DFT results

Q: What does PBE give for B1 ScN (001) (slab thickness = 8.9 Å) (remark: doubtful: the gap is so narrow that the bands may be crossed or inverted)?
A: The computed E<sub>g</sub>^dir is 0.050 eV.
Experiment gives bulk ScN (rock-salt, Fm-3m) a smallest direct gap of 2.1 eV.

Task: estimate the rev-vdW-DF2 result for Pb<sub>3</sub>SiC<sub>2</sub> in No. 156.
Answer: mean atomic volume 20.7 Å^3/atom